Calculated properties

Formula & Symmetry & Case & Theory & Remark & Work function [eV] \\
\hline
(110)-oriented MoPtRh surface & I4mm & d_slab = 3.9 Å & r²SCAN+SOC & - & 4.87 \\
Cu5In & Cmmm & (100) surface, 7.6 Å film & GGA-PBEsol & - & 4.51 \\
(10-10)-oriented La6RuSn2 surface & P-62m & d_slab = 21.8 Å & GGA-PBEsol & - & 2.63 \\
(100)-oriented CN2Sc6 surface & C2/m & d_slab = 13.7 Å & HSE & - & 2.49 \\
(100)-oriented Mg2RhZr surface & I4/mmm & d_slab = 4.3 Å & HISS & - & 3.63 \\
As2Se3 & - & Br replacing Se (3-fold site) in a sheet, 1/27 substitution & GGA-PBEsol & doubtful & 4.30 \\
(100)-oriented CuFeSb surface & P4/nmm & d_slab = 3.8 Å & GGA-PBEsol & - & 4.57 \\
(010)-oriented Al2MgPdPt2Zr3 surface & Amm2 & d_slab = 6.2 Å & GGA-PBEsol & - & 3.78 \\
(100)-oriented IrV8 surface & I4/mmm & d_slab = 8.9 Å & GGA-PBEsol & - & 4.09 \\
(110)-oriented AlCuNiTi surface & F-43m & d_slab = 10.4 Å & r²SCAN & - & 4.33 \\
AuCaSb & - & thin film exposing the (10-10) face, thickness of about 8 Å, with substitution of the outermost Au by Hg & WC & - & 4.54 \\
Ba5Sr2 & - & (11-20) film, about 10 Å thick ({110} on the underlying cubic axes) & HSE & doubtful: this k-mesh is coarse for a metal & 2.44 \\
(001)-oriented GeY surface & I4_1/amd & d_slab = 21.3 Å & DFT-LDA & - & 2.99 \\
Hf2Co2Zn & Immm & (010) surface, 10.3 Å film & DFT-LDA & - & 4.44 \\
(100)-oriented CuGeTi surface & I4/mmm & d_slab = 10.8 Å & r²SCAN & - & 4.44 \\
C5Ge2Si3 & - & Pb replacing Si (site 2 of 3) in a sheet, 1/12 substitution & HSE & doubtful: this method may have relaxed the cell to another structure than the given one & 4.58 \\
(11-20)-oriented GaPdSc surface & P-6m2 & d_slab = 13.1 Å & r²SCAN+SOC & - & 4.35 \\
(001)-oriented Rh8Sb2Zr surface & Immm & d_slab = 12.1 Å & r²SCAN & - & 4.81 \\
(010)-oriented CoGeMn surface & Pnma & d_slab = 7.4 Å & r²SCAN+rVV10 & - & 4.79 \\
(110)-oriented Hf2Rh3Ti surface & P4/mmm & d_slab = 8.7 Å & HSE & - & 4.14 \\
(001)-oriented BaIn2Ir4Sn4 surface & I-42m & d_slab = 9.6 Å & HSE & doubtful: the k-mesh, or the interpolation on it, may be too coarse & 4.62 \\
AuGeTe4 & - & thin film exposing the (100) face, roughly 10 angstroms thick, using the ordered phase's crystallographic axes & HSE & - & 5.00 \\
Pd7In & - & (100) film, about 8 Å thick, with Al for the outermost In & HSE & - & 5.03 \\
(110)-oriented Ga2MnPd3 surface & P4/mmm & d_slab = 6.6 Å & r²SCAN & - & 4.59 \\
(001)-oriented orthorhombic Np surface & - & d_slab = 8.3 Å & GGA-PBEsol & - & 2.89 \\
(110)-oriented Ag3Au8Ga2 surface & Cmmm & d_slab = 20.9 Å & GGA-PBEsol & - & 4.75 \\
(11-20)-oriented Mg5Zn surface & P-6m2 & d_slab = 9.4 Å & GGA-PBEsol & - & 3.51 \\
Ca3La4 & - & (101) film, about 11 Å thick ({771} on the underlying cubic axes), with Li for the outermost Ca & BLYP & - & 1.69 \\
MnPdGa2 & P4/mmm & (110) surface, 3.9 Å film & HSE & - & 4.43 \\
(101)-oriented CuPt4 surface & I4/m & d_slab = 9.8 Å & r²SCAN & - & 5.16 \\
(100)-oriented Bi2Pd4Sr surface & P4_2/mnm & d_slab = 12.3 Å & GGA-PBEsol & - & 3.36 \\
HfSTe & - & sheet & WC & - & 5.05 \\